DFT results

r²SCAN+U fit to orders gives iron(II,III) oxide [Imma, orthorhombic] (transition: Curie) a mean-field Curie temperature by the fit to orders of 873 K. r²SCAN+U fit to orders, mean field gives Ac2CoMnO6 [C2/m, monoclinic] a mean-field Curie temperature by the fit to orders of 497 K.